DFT results

Y3PdAg2 (No. 123)
functional: MACE-MPA-0 (machine-learned potential)
average volume per atom: 23.5 Å³/atom

La3Cd2Sn2 (Immm)
functional: AM05
average volume per atom: 29.8 Å³/atom

BeZn2S2Te (No. 44)
functional: DFT-r2SCAN
average volume per atom: 20.5 Å³/atom

Ti3InAl2 (P4/mmm)
functional: DFT-PBEsol
average volume per atom: 16.6 Å³/atom